## bare Ru(0001) slab, reaction [C2H3O2]* + Ru(dmpd)2 → dmpd* + [C2H3O2]Ru(dmpd)* (Ru(dmpd)2 = bis(2,4-dimethylpentadienyl)ruthenium) at a full inhibitor layer of acetic acid (bound by AcOH → C2H3O2* + ½ H2; 7.6 per nm²), in-plane cell area 1.57 nm², pressure of the gas 10 Pa
transition-state theory on r2SCAN+rVV10 results
remark: not checked against measurements; a surface atom is drawn up, over an unknown barrier; from a constrained structure, not a true saddle; its electronic state is in doubt; with estimated vibrations
log10(A / s⁻¹) for the reaction from the adsorbed state at 250 °C: 12.3
decadic logarithm of the rate coefficient in s⁻¹ for reaction out of the adsorbed state at 250 °C: -66.5

## a-SiO2 with an OH site density of 4.1 sites/nm², reaction O-[C4H12NSi]* + Ti(NMe2)4 → O-Ti(NMe2)3* + [C4H12NSi]NMe2 (Ti(NMe2)4 = tetrakis(dimethylamido)titanium) at a full inhibitor layer of bis(dimethylamino)dimethylsilane (bound by SiMe2(NMe2)2 + H* → SiC4H12N* + C2H7N; 2.1 per nm²), in-plane cell area 1.45 nm², pressure of the gas 10 Pa
transition-state theory on r2SCAN+rVV10 results
remark: not checked against measurements; an unconfirmed saddle; one patch of a glass that a learned potential made; the slab has a lower form; with estimated vibrations
log10(A / s⁻¹) for the reaction from the adsorbed state at 250 °C: 11.2
decadic logarithm of the rate coefficient in s⁻¹ for reaction out of the adsorbed state at 250 °C: -10.6

## bare W(110) slab, reaction Hf(OtBu)4 → Hf(OtBu)3* + OtBu* (Hf(OtBu)4 = tetrakis(tert-butoxo)hafnium) at a full inhibitor layer of 3-hexyne (bound by hexyne → C6H9* + ½ H2; 3.4 per nm²), less one molecule per cell,, in-plane cell area 1.48 nm², pressure of the gas 10 Pa
transition-state theory on r2SCAN+rVV10 results
remark: not checked against measurements; with estimated vibrations
log10(A / s⁻¹) for the reaction from the adsorbed state at 250 °C: 9.8
decadic logarithm of the rate coefficient in s⁻¹ for reaction out of the adsorbed state at 250 °C: -14.0

## a-Al2O3 with an OH site density of 7.2 sites/nm², reaction O-H* + MoOCl4 → O-MoOCl3* + HCl at a full inhibitor layer of (dimethylamino)trimethylsilane (bound by SiMe3(NMe2) + H* → SiC3H9* + C2H7N; 2.7 per nm²), less one molecule per cell,, in-plane cell area 1.11 nm², pressure of the gas 10 Pa
transition-state theory on r2SCAN+rVV10 results
remark: not checked against measurements; one patch of a glass that a learned potential made; the slab has a lower form; with estimated vibrations
log10(A / s⁻¹) for the reaction from the adsorbed state at 400 °C: 12.2
decadic logarithm of the rate coefficient in s⁻¹ for reaction out of the adsorbed state at 400 °C: 12.3
log k_b (base 10, backward reaction, s⁻¹) at 400 °C: 7.3
log10 of the reactive sticking probability at 400 °C: -0.1

## bare Cu(111) slab, reaction Ru(tmm)(CO)3 → Ru(tmm)(CO)2* + CO* (Ru(tmm)(CO)3 = tricarbonyl(trimethylenemethane)ruthenium) at a full inhibitor layer of 2,2,6,6-tetramethyl-3,5-heptanedione (enol) (bound by Hthd → C11H19O2* + ½ H2; 1.3 per nm²), in-plane cell area 1.48 nm², pressure of the gas 10 Pa
transition-state theory on r2SCAN+rVV10 results
remark: not checked against measurements; from a constrained structure, not a true saddle; the inhibitors move aside, over an unknown barrier; the top may be a constrained point on the way into the layer; with estimated vibrations
log10(A / s⁻¹) for the reaction from the adsorbed state at 250 °C: 11.6
decadic logarithm of the rate coefficient in s⁻¹ for reaction out of the adsorbed state at 250 °C: 4.3

## bare Mo(110) slab, reaction [C4H9S]* + Mo(PhEt)2 → [C4H9S]Mo(PhEt)* + PhEt (Mo(PhEt)2 = bis(ethylbenzene)molybdenum) at a full inhibitor layer of butanethiol (bound by BuSH → C4H9S* + ½ H2; 5.9 per nm²), in-plane cell area 1.54 nm², pressure of the gas 10 Pa
transition-state theory on r2SCAN+rVV10 results
remark: not checked against measurements; from a constrained structure, not a true saddle; its electronic state is in doubt; with estimated vibrations
log10(A / s⁻¹) for the reaction from the adsorbed state at 250 °C: 12.5
decadic logarithm of the rate coefficient in s⁻¹ for reaction out of the adsorbed state at 250 °C: -63.6

## TiN(111), with a full layer of O in the places of the next N, and H on one O in three, reaction O-H* + HfCp2Cl2 → O-Hf(C5H5)Cl2* + CpH (HfCp2Cl2 = dichlorobis(cyclopentadienyl)hafnium), 0.93 nm² cell, gas at 10 Pa
transition-state theory on r2SCAN+rVV10 results
remark: this method missed its lab check on sticking probabilities; a structure isn't fully relaxed; the path was followed in a higher electronic state; with estimated vibrations
log10(A / s⁻¹) for the reaction from the adsorbed state at 250 °C: 11.3
decadic logarithm of the rate coefficient in s⁻¹ for reaction out of the adsorbed state at 250 °C: -5.1

## a-HfO2 with an OH site density of 6.7 sites/nm², reaction Hf(NMe2)4 → HfC8H24N4(H)* (in which the surface's O-H bond parts, with what it took from the surface in brackets; Hf(NMe2)4 = tetrakis(dimethylamido)hafnium) at a full inhibitor layer of (dimethylamino)trimethylsilane (bound by SiMe3(NMe2) + H* → SiC3H9* + C2H7N; 2.5 per nm²), less one molecule per cell,, in-plane cell area 1.19 nm², pressure of the gas 10 Pa
transition-state theory on r2SCAN+rVV10 results
remark: not checked against measurements; from a constrained structure, not a true saddle; one patch of a glass that a learned potential made; with estimated vibrations
log10(A / s⁻¹) for the reaction from the adsorbed state at 250 °C: 9.9
decadic logarithm of the rate coefficient in s⁻¹ for reaction out of the adsorbed state at 250 °C: 8.3